Cs2K2GaI5 in No. 5 by SG4 (remark: doubtful: it includes the strain energy of another functional's geometry) -> E_mix (ref. K4GaI5 and Cs4GaI5, both I4) 11.78 meV atom⁻¹